Calculated properties

compound & space group & case & functional & cost of replacing a hole by a proton [eV] \\
\hline
orthorhombic KSr$_4$(BO$_3$)$_3$ & Ama2, No. 40 & point defect H$_{i}$ & derived from the study of a defect (r2SCAN, against HSE06's band edges), and from the study of self-trapping (r2SCAN, with the carrier's self-interaction removed) & -0.82 \\
orthorhombic Al$_4$SnO$_7$ & Pmn2$_1$, No. 31 & - & derived from the study of a defect (r2SCAN, against HSE06's band edges), and from the study of self-trapping (r2SCAN, with the carrier's self-interaction removed) & -0.64 \\
monoclinic hafnium oxide & P2$_1$/c, No. 14 & - & derived from the study of a defect (r2SCAN, against HSE06's band edges), and from the study of self-trapping (r2SCAN, with the carrier's self-interaction removed) & -1.34 \\
tetragonal ordered Ba$_{0.25}$Sr$_{0.75}$TiO$_3$ & I4mm, No. 107 & point defect H$_{i}$ & derived from the study of a defect (r2SCAN, against HSE06's band edges), and from the study of self-trapping (r2SCAN, with the carrier's self-interaction removed) & -1.02 \\
moganite-type AlPO4 & P2/c & interstitial H & derived from the study of a defect (r2SCAN, against HSE06's band edges), and from the study of self-trapping (r2SCAN, with the carrier's self-interaction removed) & -1.25 \\
orthorhombic BaZn$_2$O$_3$ & Immm, No. 71 & - & derived from the study of a defect (r2SCAN, against HSE06's band edges), and from the study of self-trapping (r2SCAN, with the carrier's self-interaction removed) & -0.80 \\
orthorhombic Ga$_2$SnO$_4$ & Ama2, No. 40 & point defect H$_{i}$ & derived from the study of a defect (r2SCAN, against HSE06's band edges), and from the study of self-trapping (r2SCAN, with the carrier's self-interaction removed) & -0.07 \\
cubic Bi$_3$Ga$_5$O$_{12}$ & Ia-3d, No. 230 & - & derived from the study of a defect (r2SCAN, against HSE06's band edges), and from the study of self-trapping (r2SCAN, with the carrier's self-interaction removed) & -0.96 \\
gamma-tellurium dioxide & P2$_1$2$_1$2$_1$, No. 19 & point defect H$_{i}$ & derived from the study of a defect (r2SCAN, against HSE06's band edges), and from the study of self-trapping (r2SCAN, with the carrier's self-interaction removed) & -1.34 \\
orthorhombic Cs$_2$LiVO$_4$ & Cmc2$_1$, No. 36 & point defect H$_{i}$ & derived from the study of a defect (r2SCAN, against HSE06's band edges), and from the study of self-trapping (r2SCAN, with the carrier's self-interaction removed) & -1.13 \\
monoclinic Y$_2$MoO$_6$ & - & - & derived from the study of a defect (r2SCAN, against HSE06's band edges), and from the study of self-trapping (r2SCAN, with the carrier's self-interaction removed) & -1.07 \\
orthorhombic AgTaP$_2$O$_6$(P$_2$O$_7$) & P2$_1$2$_1$2$_1$, No. 19 & - & derived from the study of a defect (r2SCAN, against HSE06's band edges), and from the study of self-trapping (r2SCAN, with the carrier's self-interaction removed) & -0.20 \\